Computed values

[optB88-vdW//r2SCAN+rVV10] clean TiN(100), reaction C5H7N2* + H2 → IMe + H* at a full inhibitor layer of 1,3-dimethylimidazol-2-ylidene (bound by IMe → C5H7N2* + ½ H2; 3.4 per nm²), lateral cell area: 1.78 nm² (remark: r2SCAN+rVV10 missed its lab check on layers' densities and losses; a higher saddle may lie on the way): activation barrier from the adsorbed state = 1.01 eV, ETS relative to the separated reactants = 0.90 eV
[optB88-vdW//r2SCAN+rVV10] copper native-oxide model Cu2O(100) (5.6 bridging OH nm⁻²) with the O-MoO2Br* formed by O-H* + MoO2Br2 → O-MoO2Br* + HBr, reaction MoO2Br* + H2 → MoHO2* + HBr, lateral cell area: 1.43 nm² (remark: not checked against measurements): activation barrier from the adsorbed state = 1.50 eV, ETS relative to the separated reactants = 1.39 eV, adsorbed-product state energy with respect to the isolated reactants = 1.11 eV, reaction energy from the separated reactants to the separated products = 1.47 eV, desorption energy of the gaseous by-product = 0.35 eV
[optB88-vdW//r2SCAN+rVV10] 4H-SiC(0001), with one H on each top Si atom, reaction Si-H* + Hf(MeCp)2Me(OMe) → Si-Hf(MeCp)2(OMe)* + CH4 (Hf(MeCp)2Me(OMe) = methoxo(methyl)bis(methylcyclopentadienyl)hafnium), 0.98 nm² cell (remark: r2SCAN+rVV10 missed its lab check on barriers; a lower path may exist; on the hexagonally stacked one of this polytype's two terraces): activation barrier from the adsorbed state = 2.25 eV, ETS relative to the separated reactants = 1.39 eV
[rev-vdW-DF2//r2SCAN+rVV10] pristine C54-TiSi2(001), reaction Ru(PhEt)(Et-chd) → Ru(PhEt)* + Et-chd* (with further changes of bonds; Ru(PhEt)(Et-chd) = (1-ethyl-1,4-cyclohexadiene)(ethylbenzene)ruthenium), lateral cell area: 1.57 nm² (remark: r2SCAN+rVV10 missed its lab check on barriers; a higher saddle may lie on the way; crowded by its periodic images; other bonds change too; the adsorbed molecule has a nearly broken bond; the saddle may be that of another motion; the slab has a lower form): activation barrier from the adsorbed state = 0.35 eV
[r2SCAN+rVV10] amorphous WO3 with 4.1 OH per nm² (a model of tungsten's native oxide), carrying the product of O-H* + Ru(EtCp)(NC4H4) → O-Ru(EtCp)* + pyrrole, reaction Ru(EtCp)* + H2 → RuH(EtCp)* + H* (with that H on an atom that held the fragment), lateral cell area: 1.46 nm² (remark: not checked against measurements; includes a rearrangement of the surface; one patch of a glass that a learned potential made; the reference surface relaxed to a lower form): activation barrier from the adsorbed state = 1.37 eV
[rev-vdW-DF2//r2SCAN+rVV10] β-Si3N4(0001) with 6.0 OH and 6.0 NH per nm², carrying the product of O-H* + Mo(MeCp)(CO)2(NO) → O-Mo(CO)2(NO)* + MeCpH, reaction Mo(CO)2(NO)* + H2 → MoH(CO)2(NO)* + H* (with that H on an atom that held the fragment), lateral cell area: 1.50 nm² (remark: not checked against measurements; the precursor's own reaction is doubtful; the slab has a lower form): activation barrier from the adsorbed state = 1.15 eV, ETS relative to the separated reactants = 0.97 eV, adsorbed-product state energy with respect to the isolated reactants = 0.68 eV
[r2SCAN+rVV10] amorphous MoO3 with 4.1 OH per nm² (a model of molybdenum's native oxide), carrying the product of O-H* + MoO2(acac)2 → O-MoO2(acac)* + Hacac, reaction MoO2(acac)* + H2 → (MoO2(acac)·H2)* (with its H-H bond parted), lateral cell area: 1.46 nm² (remark: not checked against measurements; from a constrained structure, not a true saddle; one patch of a glass that a learned potential made; the precursor's own reaction is doubtful): activation barrier from the adsorbed state = 1.85 eV, ETS relative to the separated reactants = 1.77 eV
[rev-vdW-DF2//r2SCAN+rVV10] H-terminated Si0.5Ge0.5(100)-(2×1) (one H per dimer atom), reaction Si-H* + MoO2Cl2 → Si-Cl* + MoHO2Cl, lateral cell area: 1.22 nm² (remark: r2SCAN+rVV10 missed its lab check on barriers; one random arrangement of the alloy): activation barrier from the adsorbed state = 0.86 eV, ETS relative to the separated reactants = 0.48 eV